InGaZnO$_{4}$ in a low-density amorphous state at 5.24 g/cm³, O atom (bonded to 1 In, 1 Ga and 1 Zn; 2.59 Å from the defect) at an O vacancy holding one H (charge +1; as H on metal; the missing O was bonded to 1 Ga and 2 Zn; nearest metals Ga at 1.9 Å, Zn at 2.1 Å, Zn at 2.2 Å, Zn at 3.0 Å and Ga at 3.0 Å) by r2SCAN (remark: not checked against measurements; a learned potential made the glass; includes a lasting rearrangement of the glass; without the cell's charged background, about 0.2 eV higher per unit of positive charge; with the core hole its sign may differ) → O 1s BE shift (initial state only) vs. mean O BE of the defect-free film 0.09 eV, initial-state O 1s core-level shift (CLS) from the same atom's binding energy in the pristine structure 0.07 eV